{"compound": "α-aluminum oxide", "space_group": "R3̄c", "system": "defect pair of a nitrogen atom occupying an oxygen lattice site and a copper interstitial, charge -1, spin 1/2, about C1 symmetry, nucleus: O with 4 Al at 1.85 to 2.00 Å, 1.9 Å from the atom with the most spin", "method": "r²SCAN on HSE06 geometries", "remark": "this charge is never the stable one; in a test radical the isotropic part was over 25% off the all-electron value", "isotropic part of the ¹⁷O hyperfine tensor [MHz]": -31.9, "¹⁷O anisotropic hfi parameter (A∥ − a)/2 [MHz]": -2.16}